formula; space group; theory; result; lab value
Li4Mn3O8; C2/m; r2SCAN+U; average volume per atom 9 Å³/atom; -
rutile zinc fluoride; P42/mnm; r²SCAN; "density ρ 4.96 g/cm³; energy relative to competing phases -2559 meV per atom; cohesive energy of the solid 3.67 eV atom⁻¹"; density 4.95 g/cm³ (rutile, 296 K, X-ray density), cohesive energy 3.63 eV per atom (heats of formation)